Calculated properties

LDA predicts that rhombohedral InAlNSb [R3m, #160] has a formation energy per atom of -0.09 eV per atom.
GGA-PBE gives orthorhombic ordered In0.4Ga0.6P (100) [Imm2, #44] (6.0 Å thin film) an ionization energy of 5.36 eV.
optB88-vdW predicts that MoRu2Al [Fm-3m] has a D(E) averaged from about 0.4 eV below to about 0.4 eV above EF of 0.776 states/eV per atom.
MACE-MPA-0 (machine-learned potential) predicts that tetragonal ordered Mg0.5Zn0.5S [P-4m2, #115] has an excess enthalpy over a mechanical mixture of F-43m ZnS and F-43m MgS of 11.11 meV per atom.
SCAN predicts that a 2D sheet of ReSSe has a calculated band gap of 0.00 eV.
SevenNet-0 (machine-learned potential) predicts that neutral antisite tellurium on the zirconium sublattice in tetragonal ZrSnTe [P4/nmm, #129] (24-atom cell, μi = μi(pure element)) has an E_f of 3.05 eV.
r²SCAN predicts that rhombohedral Hf2ZrCN (11-20) [R3m, #160] (8.1 Å thin film) has an E_surf of 2.71 J m⁻².
SevenNet-0 (machine-learned potential) predicts that zinc blende GeC has a θD^el of 587.2 K.